Sc3Rh5B2 [P4/mbm]
functional: r2SCAN
electron–phonon coupling constant λ: 0.23
proportion of the total e-ph coupling strength λ carried by the three lowest-lying branches: 13 %
superconducting critical temperature Tc: 0.00 K
anisotropic superconducting transition temperature: 0.00 K
electronic heat capacity coefficient renormalised by electron-phonon coupling: 11 mJ/(K² mol of formula units)
Fermi-level density of states g(EF) summed over spin: 0.37 per eV per atom